Simulation summary

Sr2Sn (space group Pnma) (temperature: 300, carriers: electrons, doping: 19) was studied in r²SCAN, where its ratio of the maximum n-type power factor along the best axis to the worst-axis power factor at the same carrier concentration (AMSET, 300 K) equals 3.9, its maximum n-type thermoelectric figure of merit at 300 K for an assumed κ_L equals 0.29, its conduction-band deformation potential equals 2.3 eV, its high-frequency dielectric constant used as input to AMSET equals 13.4 and its total (electronic + ionic) dielectric constant passed to AMSET equals 23.7.
CuGaS3Zn (space group C222_1) (temperature: 300, carriers: electrons, doping: 19) was studied in r²SCAN, where its ratio of the maximum n-type power factor along the best axis to the worst-axis power factor at the same carrier concentration (AMSET, 300 K) equals 1.0, its maximum n-type thermoelectric figure of merit at 300 K for an assumed κ_L equals 0.16, its conduction-band deformation potential equals 6.9 eV, its high-frequency dielectric constant used as input to AMSET equals 6.6, its total (electronic + ionic) dielectric constant passed to AMSET equals 9.2 and its effective polar-optical-phonon (POP) energy equals 40 meV.